DFT results

Q: What does DFT (r2SCAN) give for Si3Ge:Sb (P-4m2, [Sb] = 1.9×10²⁰ cm⁻³, 0.521% of Si sites) (ordered alloy host, neutral dopants in a periodic supercell, site with 2 Si and 2 Ge neighbors, lattice fixed at undoped r2SCAN values, C2v site, without spin-orbit coupling) (remark: not checked against measurements; another form is close in energy, and other methods may prefer it; the sampled k-points may miss some valleys)?
A: The EF relative to the CB edge is 0.225 eV.